| Crystal | Symmetry | Case | Method | Remark | Result |
|---|---|---|---|---|---|
| the Al adatom on Al-terminated A15 Mo3Al(111) | - | ideal cut, lowest-energy termination | RPBE | the same calculation in r2SCAN missed its lab check on pure metals' adatoms; uses lower magnetic states in which it wasn't relaxed; this ideal face wouldn't be stable in equilibrium | migration barrier 1.15 eV |
| amorphous Si₂₈B₆P₄O₇₅ (BPSG, 3 B : 2 P : 14 Si) | - | one H2O molecule | rev-vdW-DF2 on r2SCAN+rVV10 geometries | not checked against measurements; the glass is a bond-switching model | median over 5 cells of the minimum solution energy (relative to the free gas, negative if bound) -0.56 eV |
| a C dangling bond (backed by three Si) near the interface of SiO2 on the polar faces of 4H-SiC | - | 0.8 Å into the 4H-SiC from interface 2, the C face, (000-1), of 4H-SiC against SiO2, total charge 0, reaction: C-H + H2O → C-OH + H2 | HISS | one path at one site in one model; an end point may not be fully relaxed; the reactants have a lower arrangement; not checked against measurements | ΔEIS relative to a lone neutral passivated DB and H₂O gas 0.06 eV |
| alpha-calcium fluoride | - | germanium atom occupying a calcium lattice site (GeCa) | HSE06 | - | minimum Ge–F interatomic distance in charge state +2 1.78 angstrom; distance of the Ge atom from the lattice site, charge +2 0.42 angstrom; minimum Ge–F interatomic distance in charge state -1 2.20 angstrom; distance of the Ge atom from the lattice site, charge -1 0.78 angstrom; minimum Ge–F interatomic distance in charge state -2 2.33 angstrom; distance of the Ge atom from the lattice site, charge -2 0.57 angstrom |
| wurtzite aluminum nitride | P6₃mc | antisite nitrogen on the aluminum sublattice (NAl), μ_tot(q = 0) = 0 μB, μ_tot(q = -1) = 1 μB, q = 0 in a metastable atomic configuration | HISS | a lower electronic state was found; such values missed their lab check | classical (Franck-Condon) emission energy for radiative electron capture at charge 0 2.52 eV; E_abs for electron photoemission to the conduction band from q = -1 (vertical) 5.17 eV; vertical PL energy, valence band hole captured by the defect at q = -1 1.44 eV; vertical valence-band-to-defect transition energy, initial charge 0 4.10 eV |
| elementary step SiHCH₂CHCH₂* → CH₂CHCH₂* + SiH* on CoSi(100) with mixed Co/Si termination | - | - | r2SCAN+rVV10//rev-vdW-DF2 | the same calculation in rev-vdW-DF2 missed its lab check; the slab's lower magnetic state isn't used | activation barrier relative to the adsorbed reactant 1.00 eV |
| amorphous 1:4:1 indium-gallium-zinc oxide | - | Zn atom (bonded to 5 O; 3.47 Å from the defect) at an O vacancy (charge 0; the missing O was bonded to 3 Ga; nearest metals Ga at 1.5 Å, Ga at 1.7 Å, Ga at 2.3 Å, Ga at 3.1 Å and Zn at 3.1 Å) | LAK on r2SCAN geometries | such values missed their lab check; a learned potential made the glass | QCC C_Q for Zn-67 -15.7 MHz |
| amorphous In-Zn oxide (In:Zn = 1:1) | - | O atom (bonded to 4 Zn; 2.95 Å from the defect) at interstitial H (charge -1; as H on metal; nearest metals Zn at 1.7 Å, In at 1.8 Å, In at 3.1 Å, Zn at 3.1 Å and In at 3.3 Å) | r2SCAN | such values missed their lab check; a learned potential made the glass; usually not the lowest form at this charge; includes a lasting rearrangement of the glass | ¹⁷O quadrupole coupling constant (C_Q) 1.86 MHz; electric field gradient asymmetry parameter 0.15 |
| zero-bias junction of w-AlN(0001) with Si-terminated CoSi₂(111) on both sides | - | 8 cation layers in the film, CoSi₂ (CaF2 prototype) strained to the film's in-plane lattice, sharp-interface monodomain model | r2SCAN+rVV10 | not checked against measurements | minimum principal strain of the electrode matched to the film (tensile positive) -4.6 %; maximum in-plane principal strain applied to the electrode to match the film (positive for tension) -4.6 % |
| H-passivated GaP(001) 2×2 surface | - | reaction InCl(g) → InCl* (adsorption of a growth species), one H on each dimer, 1.18 nm² cell | HSE06-D3(BJ)//r2SCAN+rVV10 | its k-points omit Γ, so the gap may be too wide | calculated gap of the thin slab with its surface states (before adsorption) 2.46 eV; highest occupied level of the slab (before adsorption, relative to vacuum) -5.35 eV; lowest unoccupied level of the slab (before adsorption, relative to vacuum) -2.90 eV; calculated gap of the thin slab with its surface states (with the molecule adsorbed) 2.42 eV; highest occupied level of the slab (with the molecule adsorbed, relative to vacuum) -5.27 eV; lowest unoccupied level of the slab (with the molecule adsorbed, relative to vacuum) -2.85 eV |
| hydroxylated α-Al₂O₃(0001) surface with 15.3 bridging OH groups per nm² | - | C atom (in C2H6AlO; bonded to 3 H and C) of the adsorbed product of the step O-AlEt2* + H2O → O-AlEt(OH)* + C2H6 (earlier: AlEt3 monomer binds at O-H and loses Et as C2H6), adsorbed at a surface density of 0.73 × 10¹⁴ per cm² | PBEsol ΔSCF on r2SCAN+rVV10 geometries | its lab check passed, but had no case like this; the product may have lower forms | C 1s XPS binding energy referred to the vacuum level of the surface before adsorption and calibrated to a single measured peak 288.94 eV |
| Ge(100)-(2×1), with one OH and one H on each dimer, and every OH on the same side of the row | - | band of the antisymmetric C-H stretch of CH3 bonded to Si (6 modes per cell) at the reacting site after the step O-H* + SiMe3(NMe2) → O-SiMe3* + HNMe2, 1.3 nm² cell | rev-vdW-DF2 | the product may have lower forms | d_avg of the bonds involved in the stretching mode 1.103 angstrom |
| Al-doped polar orthorhombic Hf₀.₅Zr₀.₅O₂ (Pca2₁) with Al on 6.25% of cation sites and charge-compensating vacancies on 1.56% of O sites | - | (111) film, εxx = εyy = +2%, single SQS cell (Hf₁₅Zr₁₅Al₂O₆₃), lowest unconstrained switching pathway found, 32 f.u. switched | HSE06 on r2SCAN+rVV10 geometries | - | calculated band-gap energy (at the transition state) 5.14 eV |
| tetragonal P42/nmc Hf₀.₅Zr₀.₅O₂ with Y substituting 6.25% of the cation sites and charge-compensating vacancies on 1.56% of the O sites | - | epitaxially strained to the (111) plane of the polar phase at -1% biaxial strain, in its own lowest-energy orientation, single Hf₁₅Zr₁₅Y₂O₆₃ SQS | HSE06 on r2SCAN+rVV10 geometries | the same calculation in r2SCAN+rVV10 missed its lab check | energy relative to the polar o-phase (Pca2_1) film 15.5 meV per formula unit |
| osmium digermanide | C2/m | r²SCAN geometry, b < c < a setting | r2SCAN | its Fermi surface is small, so slight doping could change this greatly; it has a gap, or nearly one, in some functional, so may be no metal | ρλ product (constant mean free path, from the direction-averaged conductivity) 179 ×10⁻¹⁶ Ω m² |
| SiCl₄(a) → SiCl₃(a) + Cl(a) on the Rh(211) facet | - | - | harmonic transition-state theory on r2SCAN+rVV10//rev-vdW-DF2 | the same calculation in rev-vdW-DF2 missed its lab check on barriers; the saddle is mainly another motion than the bond's breaking; the slab's lower magnetic state isn't used; further bonds break past the saddle | log10 of the rate constant of the forward reaction in s⁻¹ at 200 °C 11.4; log10 of the rate constant of the forward reaction in s⁻¹ at 300 °C 11.6; log10 of the rate constant of the forward reaction in s⁻¹ at 400 °C 11.7; log10 kb (s⁻¹ per site, unit coverages) at 300 °C -9.9; log10 of the probability of reaction per surface impingement from the gas at 300 °C 0.0 |
| amorphous 10:1:1 indium-gallium-zinc oxide | - | O atom (bonded to 3 In and 1 Ga; 3.70 Å from the defect) at interstitial H (charge +1; as a hydroxyl; nearest metals In at 2.5 Å, In at 2.6 Å, In at 2.8 Å, In at 2.9 Å and In at 2.9 Å) | HSE06 on r2SCAN geometries | such values missed their lab check; a learned potential made the glass; the structure isn't a minimum in HSE06; includes a lasting rearrangement of the glass | ¹⁷O quadrupole coupling constant (C_Q) -3.74 MHz |
| Cp adsorbed on Si-terminated C54-TiSi2(111) | - | - | r2SCAN+rVV10//rev-vdW-DF2 | the same calculation in rev-vdW-DF2 missed its lab check; the surface itself rearranges | E_form using CH₄ gas and H₂ gas as references 6.04 eV |
| periodic (001) heterostructure of rutile-structured TiO₂ and GeO₂ | - | stress-free stack of alternating 7- and 1-cation-plane slabs, C2/m, ideal rutile coordinates with b ≥ a, evaluated for one domain at 0 K and constant strain | LDA | the same calculation in r2SCAN+rVV10 missed its lab check; undoped rutile TiO2 comes out much too soft | lowest principal static dielectric constant 138; middle eigenvalue of the static dielectric tensor 157; largest principal static dielectric constant 230 |
| amorphous form of InGaZnO₄ | - | O vacancy (charge +1; the missing O was bonded to 2 In and 1 Ga; nearest metals In at 1.7 Å, Ga at 1.9 Å, In at 2.3 Å, Ga at 3.7 Å and Ga at 3.7 Å) | HSE06 | not checked against measurements; a learned potential made the glass | Eq − ½(E_(q−1) + E_(q+1)) (> 0: charge state q never stable) 1.10 eV |
| reaction CH₃O(a) → CH₃(a) + O(a) on Al-terminated γ-TiAl(110) | - | - | harmonic transition-state theory on r2SCAN+rVV10//rev-vdW-DF2 | the same calculation in rev-vdW-DF2 missed its lab check on barriers; the energy of spin polarization is rev-vdW-DF2's; the program warned about an electronic state; a lower minimum than the products' lies just after the saddle; the slab's lower magnetic state isn't used | log10 kb (s⁻¹ per site, unit coverages) at 300 °C -8.7 |
| C₂H₄ adsorbed on the Si/Ti-terminated Ti₅Si₃(0001) surface | - | - | optB88-vdW//rev-vdW-DF2 | the same calculation in rev-vdW-DF2 missed its lab check; the program warned about an electronic state | Ead (negative = bound) -1.86 eV; E_form using CH₄ gas and H₂ gas as references 0.45 eV |
| F interstitial in amorphous In-Ga-Zn-O (In:Ga:Zn = 5:1:6) | - | q = -1, fluoride, d(F–Zn) = 2.20 Å, d(F–In) = 2.21 Å, 2.26 Å | r2SCAN | a learned potential made the glass | highest harmonic LVM wavenumber of the defect in a rigid host 347 cm^-1; net charge on that F (Bader partitioning) -0.80 e |
| gaseous SiCl3(Me-amd) | - | name: trichloro(N,N'-dimethylacetamidinato)silane | ωB97M-V//ωB97X-D3(BJ) | - | root-mean-square orbital radius r_rms of the excess electron (relaxed anion) 1.9 angstrom |
| amorphous 3:1:2 indium-gallium-zinc oxide | - | O atom (bonded to 3 In and 1 Ga; 2.95 Å from the defect) at an O vacancy holding one H (charge +1; as H on metal; the missing O was bonded to 3 In; nearest metals In at 2.0 Å, In at 2.0 Å, In at 2.2 Å, Ga at 3.5 Å and Zn at 3.7 Å) | r2SCAN | such values missed their lab check; a learned potential made the glass; the sign means little, as η is near 1 | ¹⁷O quadrupole coupling constant (C_Q) -1.67 MHz; electric field gradient asymmetry parameter 0.99 |
| the reaction Ru(CH2CHCHCH2)(PhEt)* → Ru(CH2CHCHCH2)* + PhEt* on Ru(10-11) | - | PhEt: ethylbenzene | optB88-vdW//rev-vdW-DF2 | the same calculation in rev-vdW-DF2 missed its lab check; the barrier may be too low, as DFT didn't follow the whole path; the barrier may be far too high, as the path may not begin at the reactant's lowest pose | activation barrier relative to the adsorbed reactant 0.46 eV; transition-state energy relative to the gas-phase reactant -4.39 eV |
| wurtzite gallium nitride | - | nitrogen–gallium divacancy (VN–VGa), net spin moment: 1 μB for charge +1, 0 μB for charge 0 | DD-r2SCAN | - | donor level (+/0) above Ev 1.53 eV; donor level (+/0) below Ec 2.16 eV |
| gas-phase dissociative electron attachment e⁻ + ZrCp(NH2) → Zr(NH2)⁻ + Cp | - | - | CCSD(T)//ωB97X-D3(BJ) | not checked against measurements | thermochemical threshold at 0 K 4.05 eV |
| HfSiO4 | I41/amd | Mn on Hf's site, in its lowest form at each charge | HSE06 | not checked against measurements | relaxation volume for q = -1, EF at the VBM -3.5 Å3; V_rel (q = -1, EF = CBM) -7.5 Å3 |
| (Lu, Nb):HfO₂, antipolar orthorhombic Pbca, Lu/(all cations) = 6.25%, Nb/(all cations) = 6.25% | - | unstressed, disorder represented by a single Hf₂₈Lu₂Nb₂O₆₄ quasirandom cell | PBEsol | not checked against measurements | calculated band-gap energy (counting any defect levels) 3.16 eV |
| copper | Fm3̄m | cleavage fracture on a (111) plane decorated with Ag_Cu substitutional defects, silver sheet concentration 4.52/nm², equivalent to 1 in every 4 primitive planar cells, neutral supercell, split at an interlayer distance of 2.06 Å | r2SCAN | not checked against measurements | change in the work of rigid separation from the pure host value, per silver atom -0.43 eV; maximum traction under rigid separation 19.8 GPa; relative change in cohesive strength (peak traction) vs. the pure crystal -11.1 % |
| defect complex of an oxygen vacancy and an added fluorine atom near the a-Al₂O₃/a-In₃GaZn₂O₈ heterointerface | - | at a depth of 1.3 Å in amorphous Al₂O₃ from interface 1 | HSE06 | one site in one model; a nearby site is lower; a lower state of another sort isn't counted; a lower structure may be missing; not checked against measurements | fluorine binding energy (positive when bound, relative to the free atom) for EF at the top of the valence band of amorphous In₃GaZn₂O₈ 3.41 eV; binding energy of F relative to a free F atom (positive if bound), Fermi level at midgap of amorphous In₃GaZn₂O₈ 4.54 eV; binding energy of F relative to a free F atom (positive if bound), Fermi level at the CBM of amorphous In₃GaZn₂O₈ 5.67 eV |